## Er6Zn23Ge (Fm-3m)
r2SCAN results
unscreened plasma energy of the conduction electrons: 3.46 eV
lowest plasmon frequency: 13.30 eV
plasmonic figure of merit −ε′/ε″ at 633 nm: 0.15
opaque-surface solar absorptance α_sol: 36 %
T_lum (film thickness 10 nm): 20 %
absorptive part ε2 of the interband dielectric function averaged from 800 to 2500 nm: 51

## Ba2Pt7Al12 (P-6)
r2SCAN results
unscreened plasma energy of the conduction electrons: 3.42 eV
lowest of the three principal unscreened plasma energies: 1.99 eV
lowest plasmon frequency: 16.55 eV
plasmonic figure of merit −ε′/ε″ at 633 nm: 0.14
opaque-surface solar absorptance α_sol: 41 %
T_lum (film thickness 10 nm): 29 %

## CaPt5B2 (Immm)
r2SCAN results
unscreened plasma energy of the conduction electrons: 4.71 eV
lowest of the three principal unscreened plasma energies: 4.06 eV
lowest plasmon frequency: 14.78 eV
plasmonic figure of merit −ε′/ε″ at 633 nm: 0.06
opaque-surface solar absorptance α_sol: 42 %
T_lum (film thickness 10 nm): 19 %

## YZrRhCu (F-43m)
r2SCAN results
unscreened plasma energy of the conduction electrons: 4.70 eV
lowest plasmon frequency: 12.52 eV
plasmonic figure of merit −ε′/ε″ at 633 nm: 0.15
opaque-surface solar absorptance α_sol: 41 %
T_lum (film thickness 10 nm): 39 %
absorptive part ε2 of the interband dielectric function averaged from 800 to 2500 nm: 39

## Nb2Rh3Ir3 (Pmmm)
r2SCAN results
unscreened plasma energy of the conduction electrons: 5.50 eV
lowest of the three principal unscreened plasma energies: 5.14 eV
lowest plasmon frequency: 9.59 eV
opaque-surface solar absorptance α_sol: 37 %
T_lum (film thickness 10 nm): 8 %
spectral width of the hyperbolic regime: 0.00 eV

## Y5P4S (I4/m)
r2SCAN results
unscreened plasma energy of the conduction electrons: 3.63 eV
lowest plasmon frequency: 1.17 eV
transparency window width above the plasmon energy: 0.47 eV
opaque-surface solar absorptance α_sol: 63 %
T_lum (film thickness 10 nm): 47 %
spectral width of the hyperbolic regime: 0.00 eV

## Ca7Al3N2 (Cmmm)
r2SCAN results
unscreened plasma energy of the conduction electrons: 3.12 eV
lowest of the three principal unscreened plasma energies: 2.47 eV
lowest plasmon frequency: 10.77 eV
opaque-surface solar absorptance α_sol: 60 %
T_lum (film thickness 10 nm): 39 %
spectral width of the hyperbolic regime: 0.00 eV

## PaFe2B6 (Immm)
r2SCAN results
unscreened plasma energy of the conduction electrons: 2.81 eV
lowest of the three principal unscreened plasma energies: 2.72 eV
lowest plasmon frequency: 21.85 eV
opaque-surface solar absorptance α_sol: 45 %
T_lum (film thickness 10 nm): 20 %
spectral width of the hyperbolic regime: 0.00 eV